We ran r²SCAN+rVV10 on the reaction O-H* + NbF5 → O-NbF4* + HF (first ligand exchange) on monoclinic HfO2(-111) hydroxylated to 2.3 terminal OH/nm² and 2.3 bridging OH/nm² (1.31 nm² supercell) and found that its ZPE contribution to the barrier height measured from the separated reactants is -0.01 eV and its zero-point vibrational energy (ZPVE) correction to the energy of reaction, from separated reactants to separated products is -0.04 eV.
When polar orthorhombic (Pca21) HfO2 with N on 1.56% of the anion sites and H on 1.56% of the anion sites (uniform switching with interconversion of polar and spacer layers, Hf32O62NH supercell, no external stress) is calculated with r²SCAN+rVV10 (remark: not checked against measurements), the total energy change on polarization reversal with the dopant configuration frozen is 17.6 meV per formula unit and the Psp (half the switching charge along c) is 53.8 μC/cm2.
When an Al adatom on Zr(0001) is calculated with RPBE (remark: the same calculation in r2SCAN+rVV10 missed its lab check on barriers; the program warned about an electronic state; the slab's magnetism may be an artefact), the ΔE_hop, easy direction is 0.135 eV.
We ran r²SCAN+rVV10 on single-layer Al2Te3 with an α-In2Se3-type structure (relaxed from polar initial positions, fourfold metal on the lower side, sixfold on the upper) (remark: not checked against measurements) and found that its VB maximum at 0.26 of the Γ-to-M segment (upper vacuum level set to zero) is -5.857 eV and its conduction band minimum at M relative to the top vacuum level is -4.680 eV.
We ran LC-ωPBE-D3(BJ)/SMD//B3LYP-D4 on Ge–O bond cleavage in Ge(OGeH3)(OH)2-OGeH3 (a cluster model of GeO2) by HF together with H3O⁺ in aqueous solution (3 extra explicit H2O, [preassociated etchant] = 1 M, associative mechanism) (remark: this method missed its lab check) and found that its G_rel of the reactant complex (RC) at 25 °C, with the infinitely separated reactants set to zero is 17.2 kJ mol⁻¹, its G(TS1) − G(separated reactants) for Ge–F bond formation with H transfer at 25 °C is 35.8 kJ mol⁻¹, its G_rel of the 1st intermediate (adduct, T = 25 °C, referenced to separated reactants) is 9.3 kJ mol⁻¹, its Gibbs free energy change from the separated reactants to the second intermediate, an adduct, at 25 °C is 7.5 kJ mol⁻¹, its Gibbs free energy change ΔG on going from the separated reactants to the second TS (Ge–O scission) at 25 °C is 17.7 kJ mol⁻¹ and its free energy of the product complex with respect to the isolated reactants at 25 °C is 10.3 kJ mol⁻¹.
When the vacancy–Si complex (V_Ga–Si_Ga) in gallium(III) phosphide (GaP) (charge -1, spin 1/2, about C1 symmetry, nucleus: P with 3 Ga at 2.35 Å, with the most spin) is calculated with HSE06 hybrid DFT, the atomic spin population (Voronoi partitioning) is 0.615 electrons, the site-projected net spin of s character (PAW sphere) is 0.029 electrons, the PAW-sphere p spin population of the atom is 0.325 electrons and the d-orbital spin population in the atom's PAW sphere is -0.002 electrons.
We ran PBEsol ΔSCF on r²SCAN+rVV10 geometries on a surface Ti atom (bonded to 5 N, and to Cl of the adsorbate; 0.1 Å above the adsorbate-free surface's top heavy atom; one of 2 alike) beside reacted SOCl2 (split into OS (on Ti) and 2 × Cl (on Ti)) on bare (100) face of TiN (adsorbed at a surface density of 0.86 × 10¹⁴ per cm²) (remark: its lab check passed, but had no case like this; other products may be lower) and found that its Ti 2p3/2 relative binding energy (substrate line set to zero) is 0.49 eV.
We ran G0W0@ωB97X-D3(BJ)//ωB97X-D3(BJ) on gaseous Ir(PF3)3 (name: tris(trifluorophosphine)iridium) (remark: not checked against measurements) and found that its binding energy of occupied level 19, counted from the highest, with levels of like energy grouped is 22.9 eV, its binding energy of occupied level 20, counted from the highest, with levels of like energy grouped is 38.5 eV and its binding energy of occupied level 21, counted from the highest, with levels of like energy grouped is 40.0 eV.
We ran one-shot HSE06 on r²SCAN+rVV10 orbitals and geometries on a free-standing (-111) film of 6 cation layers cut from monoclinic (P21/c) ZrO2 (bare, doped with 1 Hf for Zr per 44 Å² cell, dopants in the middle layers) (remark: not checked against measurements; the k-mesh can miss a band edge) and found that its depth of the valence band maximum below the higher of the two surface vacuum levels is 7.60 eV, its ionisation energy on the lower-vacuum-level side is 7.57 eV, its depth of the conduction band minimum below the higher of the two surface vacuum levels is 2.49 eV, its depth of the conduction band minimum below the lower of the two surface vacuum levels is 2.47 eV and its calculated band gap (counting any surface states) is 5.11 eV.
We ran DD-PBE0 on HSE06 geometries on the vacancy–Si complex (V_B–Si_B) in c-boron nitride (+1 charge state, S = 3/2, symmetry close to Cs) and found that its total spin population on the B atoms is -0.03 electrons, its total spin population on the N atoms is 3.03 electrons and its total spin population on the Si atoms is 0.00 electrons.
We ran r2SCAN meta-GGA on Os at the Cu/β-Si3N4 coincidence phase boundary, (111) plane of Cu against (0001) plane of β-Si3N4 (minimum-energy site, areal solute density 1/0.50 nm⁻², commensurate 9:1 surface cells, θ = 0°, ε(Si3N4) = -0.3%, -0.3%) (remark: an idealized interface, with no sites tried inside the Si3N4) and found that its minimum Os-N distance from the solute is 2.04 Å, its minimum Os-Si distance from the solute is 2.45 Å, its minimum Os-Cu distance from the solute is 2.46 Å, its Bader partial charge of the Os impurity atom is -0.29 e, its atomic magnetic moment of the Os solute, Hirshfeld partitioning is 0.00 Bohr magnetons and its Voronoi polyhedral volume of the Os solute atom is 12.5 Å3.
We ran HISS on a Si vacancy with N in place of C beside it near the interface of SiO2 on the polar faces of 4H-SiC (4H-SiC(0001) Si-face/SiO2, interface no. 1, 3.2 Å on the semiconductor side) (remark: one site in one model; a metastable level in HSE06; the defect moves or rebonds away from this site; includes a wider rearrangement of the stack; its rebonding leaves an atom further out short of a bond; the same calculation in HSE06 missed its lab check) and found that its trap energy ET − EV for the +3/+2 transition, with EV of 4H-SiC is 0.66 eV and its trap energy ET − EV for the +2/+1 transition, with EV of 4H-SiC is 0.85 eV.
When COOH adsorbed on Ru(0001) precovered with 1.3 dmpd per nm² (1.59 nm² cell, dmpd: 2,4-dimethylpentadienyl) is calculated with rev-vdW-DF2 (remark: this method missed its lab check on clean surfaces), the formation energy relative to H2O(g), CH4(g) and H2(g) is 0.96 eV.
When the vacancy–N complex (V_P–N_P) in indium(III) phosphide (InP) (charge 0, spin 1/2, about C1 symmetry, nucleus: P with 4 In at 2.54 to 2.63 Å, 6.3 Å from the atom with the most spin) is calculated with DD-PBE0 on HSE06 geometries (remark: this charge is never the stable one), the atomic spin population (Voronoi partitioning) is 0.011 electrons.
We ran ωB97M-V//r²SCAN+rVV10 on the reaction Zn* + 2 F* + en(g) → Zn vacancy + ZnF2(en)(g) (en = ethylenediamine) at a top Zn atom (originally bonded to 5 F) on (110) surface of ZnF2 (1.65 nm² surface cell) (remark: not checked against measurements) and found that its overall ΔE per removed atom is 2.21 eV.
When an O atom (bonded to 1 In and 2 Ga at 1.88 to 2.11 Å) in amorphous In-Ga-O with In:Ga = 3:1 (no defects, quench #6) is calculated with r²SCAN with semicore states (remark: such values missed their lab check; a learned potential made the glass), the ¹⁷O quadrupole coupling constant (C_Q) is 2.89 MHz.
We ran PBEsol + harmonic transition-state theory on rescaled r²SCAN geometries and vibrations on P migration by the interstitial mechanism in Ni3Al (Pm-3m) (on the way P takes a site of Ni and pushes that atom out, under 1 bar each of PH3 and H2, as if the solution stayed dilute and no compound formed) (remark: not checked against measurements; run without spin, though r2SCAN would give the crystal moments; beyond the dilute limit, so only a formal value) and found that its log₁₀[Φ/(atoms m⁻¹ s⁻¹)] at 100 °C is -1.4, its log₁₀[Φ/(atoms m⁻¹ s⁻¹)] at 400 °C is 9.5 and its log₁₀[Φ/(atoms m⁻¹ s⁻¹)] at 800 °C is 14.7.
We ran optB88-vdW on rev-vdW-DF2 geometries on an ordered monolayer of the phosphonic acid C8H19O3P (R-PO(OH)2 → RPO3H* + ½ H2, R = octyl) on clean (110) facet of RuAl (areal density 3.99 nm⁻², 1-molecule supercell) (remark: not checked against measurements; r2SCAN+rVV10's magnetism here may be an artefact; noisy by about 0.05 eV) and found that its bare-substrate work function is 4.91 eV.
When interstitial H in NiSi2 (Fm-3m) (most stable site, H next to 8 Si and 6 Ni) is calculated with r2SCAN meta-GGA, the shortest H-Si interatomic distance is 2.28 Å, the shortest H-Ni interatomic distance is 2.74 Å and the H offset from the nearest ideal Si position is 2.33 Å.
We ran r²SCAN ΔSCF on N on O's site next to Y on Al's site in α-Al2O3 (R-3c) (charge +1, atom: Y with 9 O at 2.08 to 3.07 Å and 1 N at 2.19 Å, part of the defect) (remark: such values missed their lab check, which had only other elements) and found that its Y 3d binding energy minus that of yttrium substituting for aluminum in charge state 0 is 0.86 eV, its initial-state contribution to the Y 3d core-level shift relative to substitutional Y on the Al site in charge state 0 is 1.05 eV and its final-state screening term in ΔEB(Y 3d) relative to Y_Al(q = 0) is -0.19 eV.
We ran ωB97M-V/C-PCM//B3LYP-D4 on the oxidative reaction of H2O2 with the Si–H bond of the silicon model cluster SiH(SiH3)2–H in aqueous medium (1 M etchant, +4 explicit H2O, multi-step oxidation) (remark: this method missed its lab check; in ωB97M-V/SMD it lies below a neighboring minimum, so is no barrier from that side) and found that its ΔG‡(TS1) relative to separated reactants (Si–O formation + 2 H transfers, 25 °C) is 102.0 kJ mol⁻¹.
When an Al atom (bonded to 3 O, and to O of the surface) of intact adsorbed Al(OEt)3 on (101) face of alpha-cristobalite SiO2 carrying 4.9 hydroxyls per square nanometre as single silanols (adsorbed at a surface density of 0.61 × 10¹⁴ per cm²) is calculated with r²SCAN+rVV10, the Al-O bond length (min) is 1.69 Å, the largest bonded Al–O distance is 1.73 Å, the adsorbate–surface Al–O bond length is 1.92 Å and the perpendicular height above the outermost heavy atom of the adsorbate-free substrate is 1.6 Å.
We ran RPBE on r²SCAN geometries on Fe solute in Al3Ni2 (P-3m1, trigonal) (element-rich limits at μi = μi(pure element) or where a vacancy formation energy reaches zero, other compounds neglected) (remark: the same calculation in r2SCAN missed its lab check; this route is in doubt) and found that its Ni-rich equilibrium activation enthalpy of diffusion via V_Ni, with its most stable site as the zero of energy is 4.76 eV and its equilibrium activation energy for diffusion by the Ni vacancy mechanism, relative to its most stable site (Al-rich limit) is 2.77 eV.
When the F–C complex (F_i–C_Ge) in germanium (Ge) (at the measured lattice, charge +1, Cs symmetry, local vibrational mode: the 3rd highest of 4, mainly a stretch of Ge-F) is calculated with GGA-PBEsol, the vibrational wavenumber in the harmonic approximation using a cell with 64 sites and a single k point is 465 cm-1.